Simulation summary

H-modified Cu(111) (6.1 H nm⁻² added to the bare surface), recoil ejection of CuH from the surface, CuH with its shared ligands kicked outward normal to the surface, its Cu bonded to 9 surface Cu and 1 surface H atoms, its H atoms making 2 bonds to surface Cu, Cu 0.94 Å under the uppermost atom, 0.66 nm², 0 K, one run at 5.365 eV recoil, fragment being the kicked atoms carrying any ligands that held on, minus any that split away by r2SCAN molecular dynamics -> perpendicular kinetic energy of the ejecting fragment, t = 134.82 fs 0.51 eV, perpendicular kinetic energy of the ejecting fragment, t = 178.82 fs 0.32 eV
a-HfO$_2$ with OH at 6.7 per nm², then fluorine-substituted (F for OH, 5.0 per nm²), recoil ejection of HfF from the surface, E$_{kick}$ = 26.71 eV away from the surface along its normal, on HfF as a whole incl. bridging ligands, single run, 5 Hf-O and 1 F-Hf anchoring bonds, Hf 4.36 Å below the topmost atom, 1.19 nm² cell, 0 K, fragment tracked as kicked atoms with attached ligands, dissociated ones removed by r2SCAN molecular dynamics (remark: may be off, as the trajectory didn't conserve energy well; a learned potential made the glass) -> perpendicular kinetic energy of the ejecting fragment, t = 241.3 fs 1.66 eV, perpendicular kinetic energy of the ejecting fragment, t = 280 fs 2.00 eV, perpendicular kinetic energy of the ejecting fragment, t = 322 fs 0.91 eV, perpendicular kinetic energy of the ejecting fragment, t = 364 fs 1.19 eV, perpendicular kinetic energy of the ejecting fragment, t = 410.5 fs 1.62 eV
monoclinic ZrO$_2$(-111), initially bare, with O replaced by 2 F at 0.8 per nm², recoil ejection of ZrF from the surface, outward-normal kick to the whole ZrF group incl. shared ligands, 5 Zr-O, 1 Zr-F and 1 F-Zr bonds to the surface, Zr 1.15 Å below the highest atom, 1.33 nm² cell, 0 K, one trajectory, 21.11 eV recoil, departing fragment = kicked atoms plus ligands that stayed on them, minus any that broke away by r2SCAN molecular dynamics (remark: may be off, as the trajectory didn't conserve energy well) -> perpendicular kinetic energy of the ejecting fragment, t = 8.81 fs 19.20 eV, perpendicular kinetic energy of the ejecting fragment, t = 18.42 fs 15.69 eV, perpendicular kinetic energy of the ejecting fragment, t = 29.01 fs 11.84 eV, perpendicular kinetic energy of the ejecting fragment, t = 39.51 fs 8.44 eV, perpendicular kinetic energy of the ejecting fragment, t = 55.5 fs 4.20 eV, perpendicular kinetic energy of the ejecting fragment, t = 75.87 fs 2.46 eV
O-modified Al(110) (2.2 O nm⁻² added to the bare surface), recoil ejection of AlO from the surface, AlO with its shared ligands kicked outward normal to the surface, its Al bonded to 6 surface Al and 1 surface O atoms, its O atoms making 2 bonds to surface Al, Al 1.29 Å under the uppermost atom, 0.90 nm², 0 K, one run at 8.59 eV recoil, fragment being the kicked atoms carrying any ligands that held on, minus any that split away by r2SCAN molecular dynamics -> perpendicular kinetic energy of the ejecting fragment, t = 8.66 fs 7.35 eV, perpendicular kinetic energy of the ejecting fragment, t = 17.92 fs 5.52 eV, perpendicular kinetic energy of the ejecting fragment, t = 29.14 fs 4.67 eV, perpendicular kinetic energy of the ejecting fragment, t = 40.02 fs 3.86 eV, perpendicular kinetic energy of the ejecting fragment, t = 53.2 fs 2.56 eV, perpendicular kinetic energy of the ejecting fragment, t = 69.17 fs 1.48 eV
OH-bearing amorphous InGaZnO$_4$ in reconstructed form, with HCl added at 3.4 per nm², recoil ejection of ZnCl from the surface, E$_{recoil}$ = 5.227 eV applied to ZnCl as a whole along the outward surface normal, 2 Zn-O surface bonds, Zn 1.08 Å below the topmost atom, 1.16 nm² cell, 0 K, single trajectory, desorbing fragment = kicked atoms and any ligands dragged along, minus those lost by r2SCAN molecular dynamics (remark: may be off, as the trajectory didn't conserve energy well; a learned potential made the glass) -> perpendicular kinetic energy of the ejecting fragment, t = 227.8 fs 0.20 eV
fluorinated wurtzite ZnO(0001), with 5.6 bridging F per nm², recoil ejection of ZnF from the surface, outward-normal kick to the whole ZnF group incl. shared ligands, 3 Zn-O, 1 Zn-F and 2 F-Zn bonds to the surface, Zn 1.10 Å below the highest atom, 1.08 nm² cell, 0 K, one trajectory, 6.233 eV recoil, departing fragment = kicked atoms plus ligands that stayed on them, minus any that broke away by r2SCAN molecular dynamics (remark: may be off, as the trajectory didn't conserve energy well) -> perpendicular kinetic energy of the ejecting fragment, t = 14.95 fs 5.18 eV, perpendicular kinetic energy of the ejecting fragment, t = 31.02 fs 3.43 eV, perpendicular kinetic energy of the ejecting fragment, t = 51.93 fs 2.02 eV, perpendicular kinetic energy of the ejecting fragment, t = 75.93 fs 1.18 eV, perpendicular kinetic energy of the ejecting fragment, t = 111.93 fs 0.72 eV, perpendicular kinetic energy of the ejecting fragment, t = 150.93 fs 0.47 eV
reconstructed NH$_2$- and NH-terminated amorphous Si$_3$N$_4$ surface with 0.9 HCl/nm² added, recoil ejection of SiCl from the surface, E$_{recoil}$ = 31.97 eV applied to SiCl as a whole along the outward surface normal, 3 Si-N surface bonds, Si 2.31 Å below the topmost atom, 1.16 nm² cell, 0 K, single trajectory, desorbing fragment = kicked atoms and any ligands dragged along, minus those lost by r2SCAN molecular dynamics (remark: a learned potential made the glass) -> perpendicular kinetic energy of the ejecting fragment, t = 5.5 fs 29.29 eV, perpendicular kinetic energy of the ejecting fragment, t = 11.09 fs 24.50 eV, perpendicular kinetic energy of the ejecting fragment, t = 16.8 fs 21.06 eV, perpendicular kinetic energy of the ejecting fragment, t = 23.55 fs 18.57 eV, perpendicular kinetic energy of the ejecting fragment, t = 30.45 fs 16.81 eV, perpendicular kinetic energy of the ejecting fragment, t = 37.57 fs 15.10 eV
siloxane-reconstructed bare α-quartz SiO$_2$(0001) after addition of HF at 3.5 nm⁻², recoil ejection of SiF(OH) from the surface, E$_{recoil}$ = 19.79 eV applied to SiF(OH) as a whole along the outward surface normal, 2 Si-O surface bonds, Si 2.08 Å below the topmost atom, 1.44 nm² cell, 0 K, single trajectory, desorbing fragment = kicked atoms and any ligands dragged along, minus those lost by r2SCAN molecular dynamics -> perpendicular kinetic energy of the ejecting fragment, t = 7.01 fs 17.01 eV, perpendicular kinetic energy of the ejecting fragment, t = 14.2 fs 12.58 eV, perpendicular kinetic energy of the ejecting fragment, t = 23.18 fs 8.00 eV, perpendicular kinetic energy of the ejecting fragment, t = 35.92 fs 3.55 eV, perpendicular kinetic energy of the ejecting fragment, t = 66.17 fs 0.36 eV, perpendicular kinetic energy of the ejecting fragment, t = 119.6 fs 0.12 eV